Task: estimate the r2SCAN+U and HSE06 result for MgSnVF6 (space group P-31c).
Answer: highest polar longitudinal frequency 531 cm-1